At the PBE0 level, SnSSe [Cc] (under uniaxial strain of +1.6% in the [010] direction, other dimensions fixed) shows a calculated min. direct gap of 3.238 eV.

At the HSE06@PBE level, LuAl3O6 [R-3] shows a calculated min. direct gap of 6.760 eV.

According to PBEsol0, In2Ga3P5 [R3m] (at p = 4 GPa) has a calculated min. direct gap of 2.416 eV. In experiments on Ga0.6In0.4P (alloy, F-43m), the optical gap is 1.85 eV (approximate, 3.5-4 nm film made by ion implantation on GaP(111), optical absorption).

At the PBE+D3(BJ) level, ZrI4 (zirconium tetraiodide) [P2/c] (under uniaxial strain of +2.4% in the [100] direction, other dimensions fixed) shows a calculated min. direct gap of 1.843 eV.

According to mBJ, LaLuAl2O6 [P2_1/c] has a calculated min. direct gap of 3.688 eV.

At the DFT-PBEsol level, Ti3GeO8 [P2] (on the lattice of Sn3GeO8) shows a calculated min. direct gap of 2.234 eV.

According to DFT (r2SCAN), 4H-silicon carbide [P6_3mc] ((0001)-plane biaxial strain: +1.5%, cell clamped out of plane) has a calculated min. direct gap of 3.780 eV. In experiments on unstrained SiC (3C, F-43m), the smallest direct gap is 6.0 eV (298 K).

At the HSE06@PBE level, ZnPbO2 [P4mm] (under uniaxial strain of -1% in the [100] direction) shows a calculated min. direct gap of 3.060 eV.